First-principles data

Compound & System & Theory & Remark & ΔE vs. bulk WZ (P63mc) + free H$_2$O at 0 K [meV per cation] & Energy relative to the most stable structure found for this film [meV per cation] \\
\hline
free-standing rs-AlN(100) (bulk space group Fm-3m, thickness of 8 cation layers) & 2×2 slab, coverage of 3 H$_2$O per 32 Å² on each face & r2SCAN+rVV10 & not checked against measurements; it may have no barrier to the lower form; only metastable & 138.3 & 51 \\